According to MACE-MPA-0 (machine-learned potential), Ga2Al2NAs2P (space group Cm) has a formation energy referenced to the Cm phases of Ga2Al2NP3 and Ga2Al2NAs3 of 22.64 meV per atom. At the PBEsol level, a sheet of TaMoSe4 (remark: doubtful) shows a N(E) within ~0.4 eV of EF of 0.519 states/eV per atom. At the LDA level, a neutral hydrogen interstitial in beta-tin elemental silicon (pure-element reservoirs, 32-atom supercell) (remark: doubtful: it includes the strain energy of another functional's geometry) shows a formation energy of 0.47 eV. At the HSE06@PBE level, InGaP6O18 (space group P1) shows a calculated band gap of 6.48 eV. According to SCAN, a (110)-oriented film of LiRuGa2 (roughly 11 angstroms thick) has a vacuum work function of 4.31 eV. At the PBEsol level, Mg3ZnO4(010) (space group C2/m) (t_film = 6.0 Å) shows a specific surface energy of 2.04 J m⁻². According to LDA, a neutral sulfur-on-selenium antisite defect (site 4 of 5) in W4MoS5Se5 (space group Cm) (pure-element reservoirs, 30-atom supercell) (remark: doubtful: it includes the strain energy of another functional's geometry) has a formation energy of -0.62 eV. At the PBE+D3(BJ) level, a sheet of HfZrSe4 (space group P21/m) (2 layers) shows an electron affinity of 5.15 eV.